At the DFT (r2SCAN) level, Au2In2Sb (gold indium antimonide) in P3m1, No. 156 (at p = 3 GPa) shows a lattice constant a of 4.399 Å, a lattice constant c of 7.019 Å, a density of 10.52 g/cm³, a mean distance to the nearest neighbour of 2.802 Å, a shortest distance from Au to its first shell of neighbours of 2.717 Å and a longest distance from Au to its first shell of neighbours of 2.896 Å.

At the DFT (LDA) level, MoW7 in P4/mmm shows a density of states within about 0.2 eV of the Fermi level of 0.530 states/eV per atom.

According to DFT-PBEsol, ordered ZnPbAs0.5PSb0.5 in P1, No. 1 has a volume of 26.2 Å³/atom.

At the DFT (r2SCAN) level, In3Al4AsSb6 in R3m, No. 160 shows an energy of formation of -0.26 eV/atom.

According to DFT-PBEsol, Sn2HfO4 (tin hafnium oxide) in P42/mbc, No. 135 has an elastic constant C13 of 30.59 GPa, an elastic constant C33 of 169.1 GPa, an elastic constant C44 of 21.15 GPa and a Poisson's ratio (Hill average) of 0.381.

At the rVV10 level, CO2 in P42/mnm, No. 136 (at p = 4 GPa) shows a theoretical smallest direct gap of 7.077 eV.

According to DFT-PBEsol, the Cr-Au compound CrAu2 in I4/mmm, No. 139 (under uniaxial strain of -1.2% in the [001] direction) has a density of states within about 0.4 eV of the Fermi level of 0.689 states/eV per atom, a largest spin moment on one atom of 3.336 μB, a magnetocrystalline anisotropy (positive for an easy axis) of 0.092 meV/atom, a magnetocrystalline anisotropy per volume (positive for an easy axis) of 0.912 MJ/m³, an orbital moment of the most magnetic element of -0.043 μB and an energy relative to the unstrained cell of 1.265 meV/atom.

According to DFT (r2SCAN), YPdGeSi in Cmcm, No. 63 (biaxially strained by +1.5% in the (010) plane) has a lattice constant a of 4.158 Å, a lattice constant b of 17.02 Å, a lattice constant c of 4.269 Å, a density of 6.510 g/cm³, a mean distance to the nearest neighbour of 2.610 Å and a shortest distance from Si to its first shell of neighbours of 2.413 Å.